Calculations on an In atom (bonded to 6 O; 2.97 Å from the defect) at interstitial H (charge -1; as H on metal; nearest metals Ga at 1.6 Å, Zn at 1.8 Å, Ga at 2.9 Å, In at 3.0 Å and Ga at 3.2 Å) in amorphous InGaZnO4 with DFT-r2SCAN (remark: not checked against measurements; a learned potential made the glass; usually not the lowest form at this charge; without the cell's charged background, about 0.2 eV higher per unit of positive charge; with the core hole its sign may differ) yield an initial-state In 1s core-level shift (CLS) from the mean In binding energy in the defect-free film of -0.28 eV and an initial-state ΔBE(In 1s) vs. the same atom without the defect of 0.03 eV.